Crystal  Space group  Case  Method  Remark  Defect formation energy [eV]
Pb4Sn2S3Se3  Pmm2  neutral Se vacancy (site 2 of 3), 24-atom cell, from the pure elements  r2SCAN+rVV10+SOC  doubtful: it includes the strain energy of another functional's geometry  2.24
V₂W  No. 194  neutral Va_V center (site 1 of 2), V-rich environment, 36 atoms per supercell  r2SCAN+D3(BJ)  -  2.27
CaBi₂ZrO₆  No. 146  neutral V_O center (4-fold site), 30-site supercell, all Δμ = 0 relative to the elemental phases  r2SCAN+rVV10  -  4.48
Y10In3Te3  P-62m  neutral In vacancy, 32-atom cell, from the pure elements  DFT (LDA)  doubtful: it includes the strain energy of another functional's geometry  3.15